First-principles data

Calculations on an In atom (bonded to 5 O at 2.06 to 2.25 Å) in a-InGaZnO4 (low density, 5.24 g/cc) (melt-quench model no. 7, without defects) with LAK on r²SCAN geometries (remark: such values missed their lab check, which had only other elements; a learned potential made the glass) yield a ¹¹⁵In quadrupolar coupling constant C_Q of 182 MHz.